{"compound": "(101) surface of α-cristobalite SiO2 with 4.9 Q³ silanols per nm²", "system": "reaction Mg-O-H* + Sn(NMe2)4 → Mg-O-Sn(NMe2)3* + HNMe2 (next cycle's ligand exchange; following O-H* + MgCp2 → O-Mg(C5H5)* + CpH and then O-Mg(C5H5)* + H2O → O-Mg(OH)* + CpH; the grafted Mg is bonded to two O and one OH of the surface), in-plane supercell area of 1.63 nm²", "method": "r²SCAN+rVV10", "remark": "the reference surface relaxed to a lower form; the starting fragment isn't quite the equation's", "theoretical electronic gap of the thin slab model with its surface states prior to the reaction step [eV]": 5.74, "theoretical thin-slab band gap with surface states for the product surface after any gaseous product has desorbed [eV]": 3.38}
{"compound": "bare (10-10) surface of β-Si3N4", "system": "etch step CCl4(g) → CCl3 (near the surface, with no covalent bond to it) + Cl (on 1 Si), with the surface's N-Si and N-Si parted (CCl4 breaking its C-Cl bond), simulation cell of 1.32 nm²", "method": "HSE06-D3(BJ)//r²SCAN+rVV10", "theoretical thin-slab bandgap (before the etch step, surface states included) [eV]": 2.74, "vacuum-referenced highest occupied eigenvalue of the slab prior to the step [eV]": -5.70, "slab LUMO energy vs. vacuum before the reaction step [eV]": -2.96}